Simulation summary

SrNiCu₂ (R3̄m) by WC -> formation energy 0.01 eV per atom
Pt₅Ni₄Cu (P4/mmm) by GGA-PBEsol -> formation energy -0.09 eV per atom
MgRu2Al3 (P4/mmm) by SevenNet-l3i5 (machine-learned potential) -> formation energy -0.58 eV per atom
Mg₂Pt₃Al (Cmmm) by HSE06 hybrid DFT (remark: doubtful: it includes the strain energy of another functional's geometry) -> formation energy -1.09 eV per atom